{"compound": "tetragonal K4Cd4As2BiSb", "space_group": "I4mm", "system": "-1.2% biaxial strain in the (110) plane", "method": "AM05", "ΔE vs. the undeformed cell [meV/atom]": 1.533, "average in-plane stress (σxx + σyy)/2 (tensile > 0) [GPa]": -0.713}
{"compound": "orthorhombic Mo3W2Ta3", "space_group": "Immm", "system": "+1.6% uniaxial strain along [010]", "method": "MACE-MPA-0 (machine-learned potential)", "ΔE vs. the undeformed cell [meV/atom]": 3.451, "uniaxial stress σ (positive in tension) [GPa]": 4.164}
{"compound": "trigonal Zn2Au2Pb3P4", "space_group": "P-3m1", "system": "+2.4% shear strain between [11-20] and [0001]", "method": "PET-OMat-S (machine-learned potential)", "ΔE vs. the undeformed cell [meV/atom]": 1.023, "shear stress τ [GPa]": 0.609}
{"compound": "Hf2Co6B", "space_group": "Fm-3m", "system": "+1.5% biaxial strain in the (001) plane, other dimensions held", "method": "MACE-MPA-0 (machine-learned potential)", "ΔE vs. the undeformed cell [meV/atom]": 6.724, "average in-plane stress (σxx + σyy)/2 (tensile > 0) [GPa]": 5.762}
{"compound": "orthorhombic NiCo2Rh", "space_group": "Pmm2", "system": "+0.75% biaxial strain in the (001) plane", "method": "MACE-MPA-0 (machine-learned potential)", "ΔE vs. the undeformed cell [meV/atom]": 1.557, "average in-plane stress (σxx + σyy)/2 (tensile > 0) [GPa]": 2.750}
{"compound": "hexagonal Ga3Nb4", "space_group": "P6/mmm", "system": "+0.5% uniaxial strain along [1-100]", "method": "PET-OMAD-S (machine-learned potential)", "ΔE vs. the undeformed cell [meV/atom]": 0.211, "uniaxial stress σ (positive in tension) [GPa]": 0.857}
{"compound": "orthorhombic FeCrH", "space_group": "Pmma", "system": "+0.75% biaxial strain in the (100) plane", "method": "PET-MAD-S 1.6 (machine-learned potential)", "ΔE vs. the undeformed cell [meV/atom]": 1.193, "average in-plane stress (σxx + σyy)/2 (tensile > 0) [GPa]": 3.325}
{"compound": "Sr2MgPd4Sb3", "space_group": "P-4m2", "system": "+3.6% biaxial strain in the (100) plane", "method": "DFT (PBEsol)", "remark": "doubtful", "ΔE vs. the undeformed cell [meV/atom]": 24.68}